DFT results

Q: What does a dielectric-dependent hybrid + spin-orbit coupling give for the BiScO3/Sr0.5Ca0.5TiO3 heterojunction on a (001) AgNbO3 substrate (remark: this method failed a lab check: barrier for electrons)?
A: The E_c(Sr0.5Ca0.5TiO3) - E_c(BiScO3) is -0.743 eV.

Q: What does DFT-r2SCAN give for Hf3AlC2 MAX phase (P63/mmc)?
A: The V/N is 15.2 Å^3/atom.

Task: estimate the r²SCAN+rVV10 with HSE06 band edges result for Pb(111) [Fm-3m] on a GeTe(100) [Fm-3m] substrate (remark: this method failed a lab check: a barrier's change between two metals on one substrate).
Answer: electron injection barrier 0.112 eV and hole injection barrier 0.170 eV

Task: estimate the r²SCAN+rVV10 result for TiN(001) on ε-TaN-type TaN(10−11).
Answer: interfacial work of separation 2.57 J/m², work of adhesion (lesser of the work of separation and twice the metal surface energy) 2.57 J/m², contact angle (CA) 63.9 degrees and interface spacing 1.77 Å

Task: estimate the r²SCAN+rVV10 with HSE06 band edges result for a film of TmNiSb(110) [F-43m] on LaAlO3(10-14) [R-3c] (remark: 4f levels left out).
Answer: E_v(TmNiSb) - E_v(LaAlO3) 4.35 eV and E_c(TmNiSb) - E_c(LaAlO3) -0.513 eV

Task: estimate the DFT-r2SCAN result for Ir3Ru on amorphous ZrO2 (remark: a learned potential made the glass; this method failed a lab check: effective work function on HfO₂).
Answer: Φ_m,eff 4.73 eV

Task: estimate the HSE06 + spin-orbit coupling result for the In0.625Al0.375Sb/In0.75Al0.25Sb heterojunction on a (001) InSb substrate.
Answer: E_c(In0.75Al0.25Sb) - E_c(In0.625Al0.375Sb) -0.125 eV, E_v(In0.625Al0.375Sb) - E_v(In0.75Al0.25Sb) -0.0168 eV, computed energy gap of In0.625Al0.375Sb 0.528 eV and computed energy gap of In0.75Al0.25Sb 0.387 eV

Task: estimate the r²SCAN+rVV10 result for R-3m RbLuS2(0001) on Pm-3m BaSnO3(100), fit 2.
Answer: interfacial work of separation 0.607 J/m², shortest interfacial contact distance 2.90 Å and interface dipole potential step ΔV -2.69 eV

Q: What does r²SCAN+rVV10 give for a film of Ni3P(110) [I-4] on RaF2(110) [Fm-3m] (remark: this method failed a lab check: work of separation)?
A: The interfacial work of separation is 0.400 J/m².

Q: What does r²SCAN+rVV10 with HSE06 band edges give for F-43m GaSb(100) on Fd-3m Ge(100)?
A: The E_v(GaSb) - E_v(Ge) is -0.238 eV and the E_c(GaSb) - E_c(Ge) is -0.295 eV.
When the interface of Ge with GaSb is measured, the valence band offset is 0.2 eV (Ge's edge is the higher, (110) face, amorphous Ge on GaSb(110), photoemission) and the conduction band offset is 0.2 eV (Ge's edge is the higher, (110) face, amorphous Ge on GaSb(110), staggered gaps, photoemission).

Task: estimate the r²SCAN+rVV10 with HSE06 band edges result for Fd-3m Mg2GeO4(111) on P-3m1 Ba5Nb4O15(0001).
Answer: E_v(Mg2GeO4) - E_v(Ba5Nb4O15) 0.887 eV and E_c(Mg2GeO4) - E_c(Ba5Nb4O15) 2.04 eV

Q: What does r²SCAN+rVV10 give for Pm-3m SrZrO3(100) on Pm-3m BaSnO3(100)?
A: The interfacial work of separation is 3.17 J/m², the shortest interfacial contact distance is 2.01 Å and the interface dipole potential step ΔV is -0.971 eV.

Task: estimate the r²SCAN+rVV10 result for Pm-3m MgPd(110) on I4/mmm NbPd3(101), fit 2.
Answer: interfacial work of separation 3.22 J/m², shortest interfacial contact distance 2.41 Å and V_CPD -0.466 eV

Q: What does r²SCAN+rVV10 with HSE06 band edges give for a film of ZnSe(110) [F-43m] on NdOBr(001) [P4/nmm], lattice match 2 (remark: 4f levels left out)?
A: The E_v(ZnSe) - E_v(NdOBr) is 1.58 eV and the E_c(ZnSe) - E_c(NdOBr) is -1.58 eV.

Task: estimate the r²SCAN+rVV10 result for a CaI2/InSe heterobilayer.
Answer: E_bind 9.01 meV Å⁻², interlayer separation 3.70 Å and potential step due to the interface dipole -0.0472 eV

Q: What does r²SCAN+rVV10 with HSE06 band edges give for C(0001) [P63/mmc] on an In6WO12(0001) [R-3] substrate (remark: this method failed a lab check: a barrier's change between two metals on one substrate)?
A: The electron injection barrier is 0.393 eV and the hole injection barrier is 3.33 eV.